Y2Pd6Si (R-3m) was studied in r2SCAN, where its imaginary part of the interband dielectric function at 3 eV equals 13 and its imaginary part of the interband dielectric function at 5 eV equals 6.7.
Within r2SCAN+rVV10, Zr<sub>2</sub>Te<sub>3</sub> (C2/c) is found to have an absorption cross section per unit volume of a small sphere in water from 400 to 700 nm of 16 μm²/μm³ and an absorption cross section per unit volume of a small sphere in water from 700 to 1350 nm of 11 μm²/μm³.